Calculated properties

Within r²SCAN, hexagonal Au2Ga2Sn (#194) is found to have an energy of formation of -0.2 eV/atom. In experiments on CaFe2O4 (Pnma), the formation enthalpy is -1479.5 kJ/mol (298 K). orthorhombic calcium ferrite (CaFe2O4) (#65) was studied in r2SCAN+U, where its energy of formation equals -2.1 eV/atom. tetragonal KInTe2 (#140) was studied in HSE, where its energy of formation equals -0.8 eV/atom. Within r2SCAN+rVV10, monoclinic Tl2Hg3S4 (#15) is found to have an energy of formation of -0.3 eV/atom. Experimentally, MnF3 (C2/c) has a formation enthalpy of -2.7753 eV/atom (298 K). Within r²SCAN, rhombohedral manganese(III) fluoride (MnF3) (#167) is found to have an energy of formation of -2.8 eV/atom. LaAgSn (P63mc) was studied in r²SCAN, where its energy of formation equals -0.7 eV/atom. In experiments on SrSeO3 (phase not stated), the formation enthalpy is -2.172 eV/atom (298 K). orthorhombic strontium selenite (SrSeO3) (#62) was studied in r²SCAN, where its energy of formation equals -2.1 eV/atom. When BaI2 (PbCl2 type, Pnma) is measured, the formation enthalpy is -2.09 eV/atom. Within GGA-PBE, cubic barium iodide (BaI2) (#225) is found to have an energy of formation of -1.8 eV/atom. Within GGA-PBE, trigonal RbSc(SO4)2 (#147) is found to have an energy of formation of -2.0 eV/atom. Within r²SCAN, KNaC2 (P213) is found to have an energy of formation of 0.2 eV/atom. monoclinic RbAlSbCl7 (#9) was studied in GGA-PBE, where its energy of formation equals -1.5 eV/atom. Within r2SCAN+rVV10, triclinic Rb3SbBrCl5 (#1) (spin polarisation off) is found to have an energy of formation of -1.8 eV/atom.